Computed values

1. tetragonal Al3 Au4 Ga1 Sr2 (P-4m2), Ga_Al^{×} (4-fold site), periodic cell with 30 atoms: rMS-RPBEl DOS within ~0.4 eV of EF 0.437 states/eV per atom
2. trigonal Al6 Co1 Cu2 Ir1 (P3m1), Pt_Ir, 1 out of 4: hybrid DFT (HSE06) DOS within ~0.4 eV of EF 0.191 states/eV per atom
3. hexagonal Ba1 Cu2 Mg1 (P63/mmc), Mn_Cu, 1 out of 16: N12 DOS within ~0.4 eV of EF 0.607 states/eV per atom, spin polarisation near the Fermi level -13.63 %, highest spin magnetic moment among all atomic sites 3.467 μB
4. SrCa2YPt (P4/mmm), neutral Sr vacancy, 30-atom cell: hybrid DFT (HSE06) DOS within ~0.4 eV of EF 0.643 states/eV per atom
5. orthorhombic Al6 Ta1 Ti5 (Cmmm), V_Ti^{×} (next to 8 Al, 1 Ta and 3 Ti), periodic cell with 36 atoms: DFT (PBEsol) DOS within ~0.4 eV of EF 0.821 states/eV per atom
6. tetragonal Ag1 In12 Mg3 (P4/mmm), Ag_Mg^{×} (site 2 of 2), periodic cell with 32 atoms: hybrid DFT (HSE06) DOS within ~0.4 eV of EF 0.373 states/eV per atom
7. Ta5WAl2C4 (P-3m1), neutral C-on-Al antisite, 48-atom cell: DFT (r2SCAN) DOS within ~0.4 eV of EF 0.285 states/eV per atom
8. hexagonal Hf5 Si3 (P63/mcm), Fe_Si, doped with 5.56% iron: TASK DOS within ~0.4 eV of EF 0.449 states/eV per atom, spin polarisation near the Fermi level -3.49 %, M_tot per cell 2.49 μB, highest spin magnetic moment among all atomic sites 2.776 μB
9. trigonal Hf2 N4 Ti3 (P-3m1), Mn_Ti (3-fold site), 1 out of 12: r²SCAN+rVV10 DOS within ~0.4 eV of EF 0.393 states/eV per atom, spin polarisation near the Fermi level 0.33 %, highest spin magnetic moment among all atomic sites 3.468 μB
10. tetragonal Al1 Au4 Ga3 Sr2 (P-4m2), Ga_Au^{×} (site 1 of 3), periodic cell with 30 atoms: hybrid DFT (HSE06) DOS within ~0.4 eV of EF 0.363 states/eV per atom
11. hexagonal Ga1 Mg2 (P-62m), Ca_Mg (13-fold site), 1 out of 18: hybrid DFT (HSE06) (remark: doubtful) DOS within ~0.4 eV of EF 0.267 states/eV per atom
12. tetragonal Ge2 Nb1 Sc2 Ti1 (P-4m2), Y_Sc, 1 out of 8: WC DOS within ~0.4 eV of EF 0.780 states/eV per atom
13. epsilon-TiO, Ce_Ti (6-fold site), doped with 11.1% cerium: DFT (PBEsol) (remark: doubtful: the average over energy may be far from the value at the Fermi level itself, and can even change the other way) DOS within ~0.4 eV of EF 0.618 states/eV per atom
14. Pd2Au (I4/mmm), neutral Pd vacancy, 27-atom cell: DFT (r2SCAN) DOS within ~0.4 eV of EF 1.136 states/eV per atom
15. tetragonal As1 Au4 Ge3 Sr2 (P-4m2): TM DOS within ~0.4 eV of EF 0.390 states/eV per atom
16. hexagonal Ir3 La7 (P63mc), Ir_La^{×} (site 3 of 3), periodic cell with 40 atoms: DFT (r2SCAN) DOS within ~0.4 eV of EF 0.952 states/eV per atom
17. cubic Pd1 V7 (Im-3m): optB88-vdW (remark: doubtful: the average over energy may be far from the value at the Fermi level itself, and can even change the other way) DOS within ~0.4 eV of EF 1.311 states/eV per atom
18. hexagonal Fe1 Sb2 Y6 (P-62m): MS-B86bl DOS within ~0.4 eV of EF 0.940 states/eV per atom, spin polarisation near the Fermi level 11.07 %, highest spin magnetic moment among all atomic sites 2.057 μB
19. trigonal Hf1 N1 Zr1 (P3m1), C_N, 1 out of 9: hybrid DFT (HSE06) DOS within ~0.4 eV of EF 0.559 states/eV per atom
20. monoclinic C1 Hf3 N4 Zr2 (C2/m), W_Zr, 1 out of 6: HISS DOS within ~0.4 eV of EF 0.248 states/eV per atom
21. tetragonal Cu1 Mg1 Pd2 (I4/mmm), Cd_Pd (site 1 of 2), 1 out of 16: DFT (PBEsol) DOS within ~0.4 eV of EF 0.286 states/eV per atom
22. cubic Co7 Pt1 (Fm-3m): PBEsol+SOC DOS within ~0.4 eV of EF 1.191 states/eV per atom, highest spin magnetic moment among all atomic sites 1.774 μB, maximum absolute local orbital moment 0.081 μB
23. C11b Ti2Pd, Sr_Ti, 1 out of 18: DFT (r2SCAN) DOS within ~0.4 eV of EF 0.791 states/eV per atom
24. CrCuAl2 (P4/mmm), neutral Cr vacancy, 32-atom cell: r²SCAN+rVV10 DOS within ~0.4 eV of EF 0.408 states/eV per atom, spin polarisation near the Fermi level 5.62 %, M_tot per cell 16.22 μB, highest spin magnetic moment among all atomic sites 2.929 μB
25. orthorhombic Ni2 O1 S5 Sr2 (Amm2): DFT (r2SCAN) DOS within ~0.4 eV of EF 0.400 states/eV per atom
26. NpB12 (Fm-3m), C substituting for B, 8.33% C: rMS-RPBEl DOS within ~0.4 eV of EF 0.374 states/eV per atom, spin polarisation near the Fermi level 38.71 %, M_tot per cell 2.479 μB, highest spin magnetic moment among all atomic sites 2.431 μB
27. cubic Rh7 Ti1 (Fm-3m): hybrid DFT (HSE06) DOS within ~0.4 eV of EF 0.711 states/eV per atom
28. Au7AgIn2Sb2 (I4/mmm), P substituting for Sb, 1 in 4: SOGGA11 DOS within ~0.4 eV of EF 0.376 states/eV per atom
29. Au3Ag7Zn (P3), neutral Zn-on-Ag antisite (next to 9 Ag and 3 Au), 33-atom cell: HSEsol (remark: doubtful) DOS within ~0.4 eV of EF 0.217 states/eV per atom
30. tetragonal Bi1 Cu1 In6 (P4/mmm): DFT (r2SCAN) DOS within ~0.4 eV of EF 0.406 states/eV per atom
31. rutile VO2 (P42/mnm), Ga_V, 1 out of 8: HSEsol DOS within ~0.4 eV of EF 0.042 states/eV per atom, spin polarisation near the Fermi level 99.96 %, M_tot per cell 6 μB, highest spin magnetic moment among all atomic sites 1.005 μB
32. Cr3Si-type Nb3Pt, W_Nb, 1 out of 24: DFT (PBEsol) DOS within ~0.4 eV of EF 1.090 states/eV per atom